r2SCANh predicts that Ge substituting for Si in HfPtSi in Pnma (1 in 8) has a calculated gap between filled and empty levels of 0.000 eV.

sX-LDA predicts that the Te_Br defect in a sheet of NbS2Br2 (substitution level 1/12) (remark: doubtful) has a calculated widest gap near the Fermi level of 1.117 eV.

DFT (PBEsol) predicts that B2 BeCu(110) surface (3.8 Å slab) has a surface energy of 2.00 J/m2.

DFT (r2SCAN) predicts that the (100) surface of BaMg2AgZn in I4mm (4.6 Å film) has a surface energy of 0.68 J/m2.

DFT (r2SCAN) gives the (010) surface of Ti2TaAl3 in Cmmm (11.9 Å film) a mean distance to the nearest neighbour of 2.792 Å, a distance between the film's outermost nuclei of 9.915 Å and a shortest distance between two atoms of 2.773 Å.

DFT (PBEsol) gives Ti4RuCoCu2(110) surface in P4mm (10.8 Å slab) a magnetic moment of 0.05 μB/atom.

sX-LDA gives ordered Ga0.75Al0.25P0.75Sb0.25(11-20) surface in R3m (4.0 Å slab) an ionization potential of 5.94 eV.

EAM (force field) gives D024 ZrPd3(0001) surface in P63/mmc (6.9 Å slab) a surface energy of 1.57 J/m2.